Q: What does r2SCAN+rVV10 give for a freestanding HfO2 membrane with (100) faces and 6 cation layers, derived from the centrosymmetric Pbcn polymorph (indexed on a 4.9 × 5.7 × 5.2 Å cell, at -3% biaxial strain, bare) (remark: not checked against measurements; the film left that phase as it relaxed, and what it became depends on the search; the k-mesh can miss a band edge)?
A: The ionisation energy I (mean of top and bottom faces) is 7.66 eV, the electron affinity referenced to the mean vacuum level of the two surfaces is 3.48 eV and the theoretical bandgap energy (counting any surface states) is 4.19 eV.

Task: estimate the HSE06 result for a Ga vacancy complexed with a H interstitial defect in beta-Ga2O3 (charge -1, spin 1/2, on the Ga site with 4 O at a mean 1.84 Å, about Cs symmetry, nucleus: Ga with 4 O at 1.82 to 1.86 Å, 4.27 Å from the atom with the most spin).
Answer: C_Q(⁶⁹Ga) 15.7 MHz, asymmetry parameter of the electric-field-gradient (EFG) tensor 0.78 and spin density integrated over the atom's Voronoi cell 0.000 electrons

Task: estimate the transition-state theory on optB88-vdW//r2SCAN+rVV10 result for MoCl5 adsorbed on a full inhibitor layer of 1-octanethiol (bound by OctSH → C8H17S* + ½ H2; 5.9 per nm²), less one molecule per cell, on pristine Mo(110) (1.54 nm² cell, gas at 10 Pa) (remark: not checked against measurements; each molecule is taken to wait as the bound ion; it binds more strongly between the inhibitors; the adsorbed precursor is ionized, so this holds only at about one per cell; the reference layer relaxed to a lower form; with estimated vibrations).
Answer: log10 of the equilibrium fractional coverage by the intact molecule at 400 °C, ignoring reactions -3.1

Task: estimate the PBE0-D3(BJ)//ωB97X-D3(BJ) result for dissociative electron ionisation of an isolated CFClBr2 molecule giving neutral CFClBr, Br⁺ and 2 outgoing electrons.
Answer: minimum energy thermochemically required for the reaction at 0 K 14.17 eV

Q: What does r2SCAN+rVV10 give for HF on unpassivated, bare Nb(110) (coverage 0.81 per nm², intact) (remark: at best metastable, as a reacted form is lower in r2SCAN+rVV10)?
A: The surface deformation energy is 0.06 eV, the adsorbate preparation energy is 0.08 eV, the interaction energy of the deformed adsorbate and surface is -0.56 eV, the E_ads,nl (nonlocal dispersion part of the adsorption energy) is -0.09 eV, the zero-point energy change upon adsorption (ΔZPE) is 0.00 eV and the harmonic wavenumber of the highest-frequency adsorbate mode is 2941 cm^-1.

Task: estimate the r2SCAN ΔSCF on r2SCAN+rVV10 geometries result for a surface O atom (bonded to 4 La; 1.1 Å below the adsorbate-free surface's top heavy atom) beside reacted acetic acid (split into C2H3O2 (on La) and H (on O)) on bare (0001)-oriented slab of hexagonal La2O3 (coverage 0.83 per nm²) (remark: its lab check passed, but had no case like this; the substrate's O line converged slowly; other products may be lower).
Answer: O 1s initial-state shift vs. the substrate line -0.36 eV

Task: estimate the r2SCAN molecular dynamics result for one impact of a neutral 25 eV Ar atom on NH2- and NH-containing a-Si3N4 in a rearranged atomic configuration (incident along the normal, on a line that passes 1.12 Å from N 4.2 Å below the top and 0.41 Å from Si 5.2 Å below the top, slab at 0 K, depths below the host's highest atom, negative above it) (remark: one trajectory, not a mean; a learned potential made the glass).
Answer: depth z of the projectile 1.2 fs into the simulation -1.05 Å, depth z of the projectile 7.1 fs into the simulation -0.40 Å, depth z of the projectile 13 fs into the simulation 0.25 Å, depth z of the projectile 19 fs into the simulation 0.90 Å, depth z of the projectile 25 fs into the simulation 1.54 Å and depth z of the projectile 31.1 fs into the simulation 2.19 Å

Task: estimate the optB88-vdW//rev-vdW-DF2 result for SiH3SiH adsorbed on Ru/Si-terminated CsCl-type RuSi(110) (remark: the same calculation in rev-vdW-DF2 missed its lab check; a bond is so stretched that an adsorbate may be little more than its pieces).
Answer: formation energy with SiH4(g) and H2(g) as reference states -1.64 eV

Task: estimate the rev-vdW-DF2 result for the CH2CCH* + O* → CHCCH* + OH* step on the (10-11) surface of Ru (remark: this method missed its lab check).
Answer: activation energy E_a (reference: reactants adsorbed separately) 1.46 eV

Q: What does r²SCAN give for cubic CaF2 (calcium fluoride) [Fm-3m, No. 225] (fluorite-type structure, in tension along [100], other stresses relaxed) (remark: past the first instability in r2SCAN)?
A: The ΔV/V_0 at 42.5% tensile strain is 39.5 %, the ΔV/V_0 at 45% tensile strain is 43.2 %, the ΔV/V_0 at 47.5% tensile strain is 47.1 %, the ΔV/V_0 at 50% tensile strain is 51.2 %, the ΔV/V_0 at 52.5% tensile strain is 55.5 % and the ΔV/V_0 at 55% tensile strain is 59.9 %.

Q: What does PBEsol on r2SCAN+rVV10 geometries give for Al in place of Hf at the 180° domain wall on (100) in polar orthorhombic (Pca21) HfO2 (with the tetragonal pattern kept and the polar layers in register, charge -1, defect at (0.5, 0, 0.5) of the non-polar parent's cell, one defect per 51 Å² of wall) (remark: not checked against measurements; uncorrected for its images' field, which can attract the wall)?
A: The energy difference between the two domains (absolute value) is 0.004 eV.

Task: estimate the r2SCAN+rVV10 result for the polar Pca2₁ phase of HfO2 with 3.12 cat.% Mg and compensating vacancies on 1.56% of O sites ((111) film at -2% biaxial strain, one quasi-random Hf31MgO63 cell, uniform polarization reversal with oxygen crossing the cation planes, through Pbcm).
Answer: average anion displacement during polarization switching, measured against the cations 0.669 Å and effective charge per anion over the polarisation reversal path -2.01 e

Task: estimate the DD-RSH-CAM result for Nb at the In position in InP (indium phosphide).
Answer: E_ZPL (electron capture, initial charge +1) 0.83 eV, E_rel (e⁻ capture at q = +1) 0.15 eV, ⟨ħω⟩ (e⁻ capture, initial q = +1) 35 meV, lower-bound Huang-Rhys factor for capture of an electron by the defect with charge +1 4.2, classical activation energy for non-radiative electron capture by a centre of charge +1 0.80 eV and peak emission energy E_em for electron capture at charge +1 (if radiative) 0.69 eV

Q: What does ωB97X-D3(BJ) give for the ligand-exchange reaction Si(CH3)3(N(CH3)2) + Zn(C2H5)2 → Si(CH2CH3)(CH3)2(N(CH3)2) + Zn(C2H5)(CH3) in the gas phase?
A: The entropy of reaction at 298 K and 1 bar is 2.7 J/(mol K) and the ZPE contribution to the enthalpy of reaction is -0.4 kJ mol⁻¹.

Q: What does r²SCAN give for a Ga atom (bonded to 4 O at 1.81 to 1.87 Å) in amorphous In-Ga mixed oxide with a molar In-to-Ga ratio of 1:1 (defect-free, quenched sample 1) (remark: such values missed their lab check; a learned potential made the glass)?
A: The ⁷¹Ga quadrupole coupling constant (C_Q) is 12.5 MHz and the EFG tensor asymmetry is 0.67.

Task: estimate the harmonic transition-state theory on r2SCAN+rVV10//rev-vdW-DF2 result for the reaction Ti(N(CH3)2)4* → Ti(N(CH3)2)3* + N(CH3)2* on Si-terminated C54-TiSi2(111) precovered with 17.6 Ti per nm² (1.82 nm² cell) (remark: the same calculation in rev-vdW-DF2 missed its lab check on clean surfaces' barriers; the barrier may be too high, as the path starts above the reactants' lowest state; the program warned about an electronic state; may be too fast, as any rise to the separated fragments isn't counted).
Answer: log10 of the reactive sticking probability at 300 °C 0.0

Task: estimate the rev-vdW-DF2 on r2SCAN+rVV10 geometries result for the reaction Ta-O + HF → Ta-F + H-O of one molecule with one Ta-O bond in vitreous Ta2O5 (at one 1.84 Å bond picked as typical, with the attacked Ta bonded to 6 O, and the leaving O to 2 Ta at an angle of 145° to the bond) (remark: the same calculation in r2SCAN+rVV10 missed its lab check on reaction energies; a learned potential made the glass; other bonds change too; the search is unsure in glasses with a metal; the attacked bond doesn't fully break).
Answer: reaction energy relative to the gas-phase molecule and the pristine glass (negative = exothermic) 0.18 eV

Q: What does PBEsol give for Ru-for-Cu substitution at the Σ5 (310)[001] STGB of θ-CuAl2 (one solute atom per 0.91 nm²) (remark: not checked against measurements)?
A: The solute-induced change in the work of separation per solute atom in the Rice-Wang model, lowest-energy site on either fracture surface (negative = embrittling) is 0.07 eV.

Q: What does scalar-relativistic PBE0 give for the As–Lu pair (neutral atoms, isolated) (lowest electronic state found, head-on collision, by centre-of-mass energy) (remark: not checked against measurements)?
A: The distance of closest approach at 1000 eV is 0.665 Å and the distance of closest approach at 3000 eV is 0.4878 Å.

Q: What does PBE0-D3(BJ)//ωB97X-D3(BJ) give for the gas-phase ligand exchange Ru(C2H5)Cp(CO)2 + Al(CH3)2Cl → RuCpCl(CO)2 + Al(C2H5)(CH3)2 (remark: not checked against measurements)?
A: The ΔH‡ (298 K, singlet path, vs. separated reactants) is 118.6 kJ mol⁻¹.

Q: What does LAK on r2SCAN geometries give for a Zn atom (neighbours O at 1.92, 1.93 and 2.04 Å; H at 1.70 Å; nearest metal Zn at 2.94 Å; 1.7 Å from the defect) at an O vacancy holding two H (charge 0; as two H on metals; the missing O was bonded to 2 In and 2 Zn; nearest metals Zn at 2.1 Å, Zn at 2.2 Å, In at 2.2 Å, In at 2.5 Å and Zn at 3.5 Å) in amorphous oxide with a metal composition of In:Ga:Zn = 1:1:2 (remark: such values missed their lab check; a learned potential made the glass)?
A: The nuclear quadrupole coupling constant C_Q of ⁶⁷Zn is 14.4 MHz and the EFG tensor asymmetry is 0.58.

Q: What does r2SCAN+rVV10 give for an antipolar Pbca Hf0.5Zr0.5O2 (001) slab in vacuum (6 cation layers) (indexed on a 10.0 × 5.2 × 5.1 Å cell, Hf and Zr in alternate planes, at -1.5% biaxial strain, bare) (remark: the same calculation in HSE06 missed its lab check; the k-mesh can miss a band edge)?
A: The mean bulk-based ionization potential (IP) of the top and bottom surfaces is 7.67 eV.

Q: What does HSE06 give for a Si atom (bonded to 3 O at 1.60 to 1.65 Å and 1 Si at 2.58 Å; 1.4 Å from the defect's centre; 3.3 Å into the amorphous SiO2 from the interface) at an O vacancy (charge 0; 3.1 Å into the amorphous SiO2 from the interface) in a stack of a-HfO2/a-SiO2 stack (remark: one small model of the interface)?
A: The q_Si (IAO, ground state) is 1.47 e.

Task: estimate the HSE06 result for W-site Cd in free-standing 2H-WSe2 single layer (remark: a lower bound, as the guest's own compounds aren't counted; not checked against measurements).
Answer: defect formation energy in the neutral charge state, W-rich limit, hcp Cd reference 4.99 eV and defect formation energy in the neutral charge state, Se-rich limit, hcp Cd reference 3.05 eV

Q: What does r2SCAN+rVV10 give for tetrakis(dimethylamido)hafnium adsorbed on a full inhibitor layer of butylphosphonic acid (bound by BuPO3H2 + OH* → PC4H10O3* + H2O; 3.4 per nm²), less one molecule per cell, on a-TiO2 with an OH site density of 4.1 sites/nm² (1.46 nm² cell) (remark: not checked against measurements; a better pose may have been missed; one patch of a glass that a learned potential made; the adsorbed precursor has a lower state, perhaps behind a barrier; the reference layer relaxed to a lower form)?
A: The adsorption energy for molecular (undissociated) adsorption, negative if favorable is -0.75 eV.

Task: estimate the PBEsol result for Ti migration by the interstitial mechanism in CuAu-I ordered InGaAs2 [P-4m2] (an ordered alloy, path: the lowest for long-range travel within one plane, charge +2) (remark: a rival form or path lies close; not checked against measurements).
Answer: migration volume ΔV_m = ∂E_m/∂P 12.8 Å³, dE_m/dε for in-plane biaxial strain, (001) plane (ε > 0 in tension) -26 meV/%, minimum strain derivative of the migration barrier over orientations, for tensile strain under uniaxial stress along [100] of the tetragonal cell -23 meV/% and highest slope of migration energy versus tensile strain among orientations, uniaxial stress along [100] (tetragonal axes) -1 meV/%

Q: What does HSE06 (relaxed in HSE06) give for molecular O2 trapped interstitially in an amorphous In/Ga/Zn oxide, In:Ga:Zn = 5:1:6 (at a site beside a void where it rests at charge 0 as a triplet O2 molecule, with O bonded to Zn at 2.41 Å, and O bonded to Zn at 2.44 Å, Zn at 2.47 Å, Fermi level at the conduction band minimum, against O2 gas) (remark: a learned potential made the glass; not checked against measurements, and a related check on crystals missed; without dispersion; one site in one model)?
A: The E_f (q = 0) is 1.35 eV, the E_f (q = -1) is 0.70 eV and the E_f (q = -2) is 0.60 eV.

Q: What does rev-vdW-DF2 give for CCHC* → CHC* + C* on Rh(111) (remark: not checked against measurements)?
A: The reaction energy at infinite separation of the adsorbed species is -0.02 eV.

Task: estimate the ωB97M-V//ωB97X-D3(BJ) result for the loss of F⁻ from ZrF3(NH2) on gas-phase electron attachment to leave neutral ZrF2(NH2) (remark: not checked against measurements).
Answer: minimum energy thermochemically required for the reaction at 0 K 3.34 eV

Task: estimate the TASK on r2SCAN geometries result for P-doped Si3Ge (P-4m2, 1.56% of Ge sites substituted, 1.9×10²⁰ cm⁻³) (ordered alloy, periodic array of neutral dopants, at the undoped r2SCAN lattice, no spin-orbit coupling) (remark: the same calculation in HSE06 missed its lab check).
Answer: electron optical mass (pristine host, rigid-band model, same carrier concentration) 0.446 m_0 and unscreened plasmon energy of the undoped host at matched electron density in the rigid-band approximation (RBA) 0.763 eV

Q: What does CCSD(T)//ωB97X-D3(BJ) give for the gas-phase reaction MoO2Br2 + cyclo[NHSiH2NHSiH2] → MoO2(cyclo[NSiH2NHSiH2])Br + HBr (second reactant: a molecular model of a silazane ring of two Si; surface modeled: silicon nitride) (remark: not checked against measurements; a structure keeps a stray imaginary mode)?
A: The 298 K reaction enthalpy is 16.0 kJ mol⁻¹.

Q: What does r2SCAN+rVV10 give for a short-circuited Pt(001)/BaTiO3(001)/Pt(001) capacitor with a tetragonal P4mm film (17 cation planes thick, ending in TiO2, fcc Pt strained to fit the film, abrupt single-domain model, planes counted from the interface that the polarization points away from) (remark: not checked against measurements)?
A: The LDOS at E_F (cation plane 1) is 0.12 per eV per cation, the LDOS at E_F (cation plane 2) is 0.0080 per eV per cation, the LDOS at E_F (cation plane 3) is 0.012 per eV per cation, the LDOS at E_F (cation plane 4) is 0.00024 per eV per cation, the LDOS at E_F (cation plane 5) is 0.0015 per eV per cation and the LDOS at E_F (cation plane 6) is 3e-05 per eV per cation.